DFT results

MS1 run on Co₂NiAgAl₄ [No. 12], Ir at the Co position, 1/8 substitution finished: density of electronic states g(E) within roughly 0.4 eV on either side of the Fermi level = 0.420 states/eV per atom
vdW-DF-cx run on Mg₂LaInSi [No. 107] finished: density of electronic states g(E) within roughly 0.4 eV on either side of the Fermi level = 0.487 states/eV per atom
r2SCAN run on A15 Ta₃Sn, Cr at the Ta position, 1/24 substitution finished: density of electronic states g(E) within roughly 0.4 eV on either side of the Fermi level = 0.913 states/eV per atom
optB88-vdW run on CaCoO [No. 131] finished: density of electronic states g(E) within roughly 0.4 eV on either side of the Fermi level = 0.514 states/eV per atom, spin polarization near the Fermi level = -83.26 %, maximum local spin moment = 1.029 μB
HSE06 run on Sr2MgAu3Ga4 [P-4m2] finished: density of electronic states g(E) within roughly 0.4 eV on either side of the Fermi level = 0.408 states/eV per atom
PBEsol run on Zr₃Rh₂PdAl₂In [No. 38] finished: density of electronic states g(E) within roughly 0.4 eV on either side of the Fermi level = 0.494 states/eV per atom, maximum zone-centre vibrational frequency of the computational cell = 329.3 cm⁻¹, formation energy referenced to the P-62m phases of Zr₃Rh₂PdAl₃ and Zr₃Rh₂PdIn₃ = -3.573 meV/atom
HSE03 run on Ba₅Ge₂Bi [No. 140], neutral native Ba interstitial, calculated in a cell of 32 atoms finished: density of electronic states g(E) within roughly 0.4 eV on either side of the Fermi level = 0.593 states/eV per atom
HSE03 run on BaSn₂Ge₂ [No. 139], Ca at the Ba position, 1/5 substitution finished: density of electronic states g(E) within roughly 0.4 eV on either side of the Fermi level = 0.357 states/eV per atom
HSE12s run on CaMg₂Au₂ [No. 139], In at the Mg position, 1/10 substitution finished: density of electronic states g(E) within roughly 0.4 eV on either side of the Fermi level = 0.382 states/eV per atom
PBEsol run on BaPdSn [No. 198], neutral native Sn interstitial, calculated in a cell of 24 atoms finished: density of electronic states g(E) within roughly 0.4 eV on either side of the Fermi level = 0.454 states/eV per atom
PBEsol run on Zr₄CoCu₃ [No. 25], neutral Zr vacancy (next to 7 Cu), calculated in a cell of 32 atoms finished: density of electronic states g(E) within roughly 0.4 eV on either side of the Fermi level = 0.981 states/eV per atom
LDA run on Sc₄Ru₃Pd [No. 123], neutral Ru vacancy (site 2 of 3), calculated in a cell of 32 atoms finished: density of electronic states g(E) within roughly 0.4 eV on either side of the Fermi level = 0.513 states/eV per atom
optB86b-vdW run on MgAg2TeSe4 [Imma] finished: density of electronic states g(E) within roughly 0.4 eV on either side of the Fermi level = 0.347 states/eV per atom
r2SCAN run on Ba₄AgAs [No. 10] finished: density of electronic states g(E) within roughly 0.4 eV on either side of the Fermi level = 0.937 states/eV per atom
HSE06 run on MgCu3Zn9 [P-1], neutral Cu vacancy (next to 10 Zn), 26-atom cell finished: density of electronic states g(E) within roughly 0.4 eV on either side of the Fermi level = 0.213 states/eV per atom
r²SCAN+SOC run on TaTiV3Cu [R3m] finished: density of electronic states g(E) within roughly 0.4 eV on either side of the Fermi level = 1.117 states/eV per atom
r²SCAN+rVV10 run on In₅Al [No. 69], neutral In vacancy (10-fold site), calculated in a cell of 24 atoms finished: density of electronic states g(E) within roughly 0.4 eV on either side of the Fermi level = 0.444 states/eV per atom
r²SCAN+rVV10 run on NiAgCu₂ [No. 139], neutral Cu vacancy, calculated in a cell of 32 atoms finished: density of electronic states g(E) within roughly 0.4 eV on either side of the Fermi level = 0.684 states/eV per atom
PBEsol run on LaNiO3 [R-3c], Ru substituting for Ni, 12.5% Ru (remark: doubtful) finished: density of electronic states g(E) within roughly 0.4 eV on either side of the Fermi level = 0.374 states/eV per atom, spin polarization near the Fermi level = 4.87 %, total spin magnetic moment of the cell = 0.796 μB, maximum local spin moment = 1.142 μB
rev-vdW-DF2 run on Sn₃ReSe₈ [No. 8] finished: density of electronic states g(E) within roughly 0.4 eV on either side of the Fermi level = 0.357 states/eV per atom
SCAN+rVV10 run on keithconnite (Pd₂₀Te₇) finished: density of electronic states g(E) within roughly 0.4 eV on either side of the Fermi level = 0.418 states/eV per atom
HISS run on AuGeAs₂ [No. 122] finished: density of electronic states g(E) within roughly 0.4 eV on either side of the Fermi level = 0.349 states/eV per atom
PBEsol run on PuSi₂ [No. 191], neutral Pu vacancy, calculated in a cell of 36 atoms (remark: not the ground state) finished: density of electronic states g(E) within roughly 0.4 eV on either side of the Fermi level = 1.837 states/eV per atom, spin polarization near the Fermi level = 70.57 %, total spin magnetic moment of the cell = 59.13 μB, maximum local spin moment = 4.795 μB
HSE06 run on WPt₆Ag [No. 123], neutral Pt vacancy (next to 8 Pt and 4 W), calculated in a cell of 32 atoms finished: density of electronic states g(E) within roughly 0.4 eV on either side of the Fermi level = 0.475 states/eV per atom